Simulation summary

With a fit to the RPA's screening (on r2SCAN's bands), we obtain for Ag2HgSiSe4 in No. 121 an inverse screening length of 1.19 Å⁻¹.
With a fit to the RPA's screening (on r2SCAN's bands), we obtain for InGeO3 in P-31m an inverse screening length of 1.32 Å⁻¹.
Calculations on SrCaYBiO6 in P-1 with a fit to the RPA's screening (on r2SCAN's bands) yield an inverse screening length of 1.38 Å⁻¹.
With a fit to the RPA's screening (on r2SCAN's bands), we obtain for Zr3GeO8 in No. 121 an inverse screening length of 1.49 Å⁻¹.
Calculations on BaSrPb2O6 in No. 26 with a fit to the RPA's screening (on r2SCAN's bands) yield an inverse screening length of 1.32 Å⁻¹.
With a fit to the RPA's screening (on r2SCAN's bands), we obtain for Sc4Zr3O12 in No. 2 an inverse screening length of 1.45 Å⁻¹.
With a fit to the RPA's screening (on r2SCAN's bands), we obtain for AgAlTe2 in No. 122 an inverse screening length of 1.16 Å⁻¹.
With a fit to the RPA's screening (on r2SCAN's bands), we obtain for Cu2ZnSnS4 in I-42m an inverse screening length of 1.26 Å⁻¹.
Calculations on CNAS (Ca3Al3NbSi2O14) with a fit to the RPA's screening (on r2SCAN's bands) yield an inverse screening length of 1.41 Å⁻¹.
Calculations on BaSn2P2 in No. 166 with a fit to the RPA's screening (on r2SCAN's bands) yield an inverse screening length of 1.20 Å⁻¹.
With a fit to the RPA's screening (on r2SCAN's bands), we obtain for Mg2ZnSe2S in Cmc21 an inverse screening length of 1.18 Å⁻¹.
Calculations on HoAl3Cl12 in No. 151 with a fit to the RPA's screening (on r2SCAN's bands) yield an inverse screening length of 1.21 Å⁻¹.
With a fit to the RPA's screening (on r2SCAN's bands), we obtain for Bi2TeS2 in No. 160 an inverse screening length of 1.19 Å⁻¹.
Calculations on CdZn2S3 in Cmc21 with a fit to the RPA's screening (on r2SCAN's bands) yield an inverse screening length of 1.26 Å⁻¹.
With a fit to the RPA's screening (on r2SCAN's bands), we obtain for Ca4OF6 in No. 137 an inverse screening length of 1.44 Å⁻¹.
Calculations on CdGaON in No. 29 with a fit to the RPA's screening (on r2SCAN's bands) yield an inverse screening length of 1.35 Å⁻¹.